{"compound": "CaRuC", "space_group": "P4/nmm", "system": "at 6 GPa", "method": "AM05", "volume per atom [A^3/atom]": 16.6}
{"compound": "FeMo3", "space_group": "Pm-3n, No. 223", "method": "BEEF-vdW", "lowest zone-center optical phonon frequency (negative if imaginary) [cm⁻¹]": 138.2}